Simulation summary

crystal & symmetry & method & remark & energy relative to the composition-weighted average of KLaSn$_{2}$O$_{6}$ and KLaZr$_{2}$O$_{6}$ in their P4/mmm forms [meV/atom] \\
\hline
KLaO$_{6}$SnZr & I4/mmm, tetragonal & DFT-PBE & doubtful: the cell and its end members may not have kept one structure & -16.43 \\
K$_{2}$La$_{2}$O$_{12}$Sn$_{3}$Zr & I4mm, tetragonal & r2SCAN+D3(BJ)-ATM & doubtful: the cell and its end members may not have kept one structure & -10.12 \\